Computed values

- SrMnGa3 (space group Pm-3m): PBEsol+DMFT maximum long-time d-shell magnetic moment in the paramagnetic phase 0.369 μ_B, maximum instantaneous local moment of a d shell 2.085 μ_B, mass enhancement m*/m 1.236
- tetragonal V7Cr (space group I4/mmm, no. 139): PBEsol+DMFT maximum long-time d-shell magnetic moment in the paramagnetic phase 0.337 μ_B, maximum instantaneous local moment of a d shell 2.011 μ_B, mass enhancement m*/m 1.329
- tetragonal Ni2AuIn (space group P4/mmm, no. 123): PBEsol+DMFT maximum long-time d-shell magnetic moment in the paramagnetic phase 0.090 μ_B, maximum instantaneous local moment of a d shell 0.977 μ_B, mass enhancement m*/m 1.482
- tetragonal Ni5GeSi (space group P4/mmm, no. 123): PBEsol+DMFT maximum long-time d-shell magnetic moment in the paramagnetic phase 0.047 μ_B, maximum instantaneous local moment of a d shell 0.993 μ_B, mass enhancement m*/m 1.290
- rhombohedral Fe2Sb3 (space group R-3c, no. 167), +1.5% equibiaxial strain in (0001), other strain components zero: PBEsol+DMFT maximum long-time d-shell magnetic moment in the paramagnetic phase 0.488 μ_B, maximum instantaneous local moment of a d shell 1.782 μ_B, mass enhancement m*/m 1.574
- monoclinic Mo3VS2Se6 (space group Pm, no. 6), ε_biax = +2.4% in the (001) plane: PBEsol+DMFT maximum long-time d-shell magnetic moment in the paramagnetic phase 0.404 μ_B, maximum instantaneous local moment of a d shell 1.850 μ_B, mass enhancement m*/m 1.294
- L10 CoNi, initially P4/mmm: PBEsol+DMFT maximum long-time d-shell magnetic moment in the paramagnetic phase 1.023 μ_B, maximum instantaneous local moment of a d shell 1.670 μ_B, mass enhancement m*/m 2.441
- orthorhombic FeCoSi (space group Pnma, no. 62), ε_biax = -1.2% in the (010) plane: PBEsol+DMFT maximum long-time d-shell magnetic moment in the paramagnetic phase 0.617 μ_B, maximum instantaneous local moment of a d shell 1.791 μ_B, mass enhancement m*/m 1.642
- hexagonal Hf3Ti3GeSi2 (space group P-62m, no. 189): PBEsol+DMFT maximum long-time d-shell magnetic moment in the paramagnetic phase 0.109 μ_B, maximum instantaneous local moment of a d shell 1.627 μ_B, mass enhancement m*/m 1.109
- monoclinic ordered MnTe0.375Se0.625 (space group Cm, no. 8): PBEsol+DMFT (remark: not the ground state) maximum long-time d-shell magnetic moment in the paramagnetic phase 3.892 μ_B, maximum instantaneous local moment of a d shell 4.002 μ_B
- orthorhombic IrCo6Pt5 (space group Cmmm, no. 65): PBEsol+DMFT maximum long-time d-shell magnetic moment in the paramagnetic phase 1.175 μ_B, maximum instantaneous local moment of a d shell 1.779 μ_B, mass enhancement m*/m 2.589
- V3Pt (space group Pm-3m): PBEsol+DMFT maximum long-time d-shell magnetic moment in the paramagnetic phase 0.472 μ_B, maximum instantaneous local moment of a d shell 1.967 μ_B, mass enhancement m*/m 1.464
- monoclinic Co2AgNi5 (space group P2, no. 3), +1.5% equibiaxial strain in (001), other strain components zero: PBEsol+DMFT maximum long-time d-shell magnetic moment in the paramagnetic phase 1.433 μ_B, maximum instantaneous local moment of a d shell 1.808 μ_B, mass enhancement m*/m 3.359
- rhombohedral Mn3Cr5Fe3Si5 (space group R3m, no. 160), ε_biax = -3% in the (0001) plane: PBEsol+DMFT maximum long-time d-shell magnetic moment in the paramagnetic phase 2.132 μ_B, maximum instantaneous local moment of a d shell 2.681 μ_B
- cubic MnAg3 (space group Pm-3m, no. 221): PBEsol+DMFT (remark: not the ground state) maximum long-time d-shell magnetic moment in the paramagnetic phase 3.891 μ_B, maximum instantaneous local moment of a d shell 3.944 μ_B
- PdTaNbTe6 (space group Cm): PBEsol+DMFT maximum long-time d-shell magnetic moment in the paramagnetic phase 0.108 μ_B, maximum instantaneous local moment of a d shell 1.737 μ_B, mass enhancement m*/m 1.036